At the PBE level, In5P3As2 [I-4m2] shows a crystallographic density Dx of 4.900 g/cc, an average nearest-neighbour interatomic distance of 2.608 Å, a unit-cell parameter a of 4.281 Å, a c of 30.21 Å and an average nearest-neighbor distance at the 4-coordinate In site of 2.620 Å.